CH2OH coadsorbed with EtCp on Rh(111) (EtCp preadsorbed at 1.9 nm⁻²), A = 1.57 nm²
functional: r2SCAN+rVV10//rev-vdW-DF2
remark: the same calculation in rev-vdW-DF2 missed its lab check on clean surfaces; the slab's lower magnetic state isn't used
formation energy (against CH4(g), H2O(g) and H2(g)): 1.02 eV